Q: What does HSE06 hybrid DFT give for CrMoSi₄C₆ [P3m1]?
A: The magnetic moment per atom is 0.17 μB per atom.

Q: What does r2SCAN meta-GGA give for ZrTi₂Co₆Ge₃ [Immm]?
A: The magnetic moment per atom is 0.50 μB per atom.

Q: What does PBEsol+SOC give for Ca3Fe2CuO6 [C2/m]?
A: The magnetic moment per atom is 0.53 μB per atom.

Task: estimate the DFT (PBEsol) result for BaVNiAs₂ [I4̄m2] (on the lattice of BaVNiP2).
Answer: magnetic moment per atom 0.20 μB per atom